HSEsol run on monoclinic CdTiCl₆ in C2, #5 finished: computed energy band gap = 3.14 eV
HSE06@PBE run on (010)-oriented monoclinic MgCd₂SeTe₂ surface in Cm, #8, film thickness 11.2 Å finished: IP = 6.06 eV
DFT-HSE06 run on (0001)-oriented rhombohedral nickel(III) oxide surface in R3̄c, #167, film thickness 6.6 Å finished: maximum local spin moment = 1.412 μ_B
PET-OMat-S (machine-learned potential) run on orthorhombic Li₄C₂P₃N in Amm2, #38 finished: bulk modulus K = 23 GPa